Within PBEsol on HSE06 geometries, Mg on Zr's site next to a vacancy of O in monoclinic ZrO2 [P21/c] (charge +1, spin 1/2, on the O site with 3 Zr at a mean 2.09 Å, about C1 symmetry, nucleus: Zr with 7 O at 2.09 to 2.34 Å, 3.9 Å from the atom with the most spin) (remark: this charge is never the stable one; the isotropic part is numerically unsure by about 3 MHz; the isotropic part lacks core polarization) is found to have a ⁹¹Zr isotropic hyperfine coupling constant of 2.01 MHz.